An Al-on-Si substitution adjacent to a vanadium-on-Si substitution in 4H-SiC (4H polytype, charge 0, on the Si site with 4 C at 1.89 to 1.90 Å and the Si site with 4 C at 1.88 to 1.89 Å) was studied in r2SCAN (remark: such values missed their lab check), where its Si 2p BE(defective) − BE(pristine), initial state only, 2-atom mean for the lower-valued of 2 kinds of site at 4.1 Å from the defect centre equals -0.17 eV, its mean Si 2p BE shift vs. defect-free bulk in the initial-state approximation (2 atoms 4.1 Å from the defect centre, higher-valued of 2 groups at this distance) equals 0.19 eV, its initial-state ΔBE(C 1s) vs. defect-free crystal (single atom at r = 4.5 Å from defect center) equals 0.20 eV and its initial-state ΔBE(Si 2p) vs. defect-free crystal (single atom at r = 4.6 Å from defect center) equals 0.17 eV.